Simulation summary

- the reaction cyclo[C(CHCH)CCHCHCHCH]* → cyclo[C(CCH)CCHCHCHCH]* + H* on Ru(10-15): harmonic transition-state theory on r²SCAN+rVV10//rev-vdW-DF2 (remark: the same calculation in rev-vdW-DF2 missed its lab check on barriers) log10 of the forward rate constant in s⁻¹ (200 °C) 11.4, log10 of the forward rate constant in s⁻¹ (300 °C) 11.7, log10 of the forward rate constant in s⁻¹ (400 °C) 12.0, log10 of the backward rate constant in s⁻¹ (300 °C, per site at unit coverages) 6.9
- step in which adsorbed Mo(CO)₆ and adsorbed O react to give adsorbed Mo(CO)₅ and adsorbed CO₂ on Mo(321): harmonic transition-state theory on RPBE//rev-vdW-DF2 (remark: a lower path, on which other bonds change too, may exist) log10 of the forward rate constant in s⁻¹ (200 °C, per site at unit coverages) -11.9, log10 of the forward rate constant in s⁻¹ (300 °C, per site at unit coverages) -7.6, log10 of the forward rate constant in s⁻¹ (400 °C, per site at unit coverages) -4.6, log10 of the backward rate constant in s⁻¹ (300 °C, per site at unit coverages) -4.0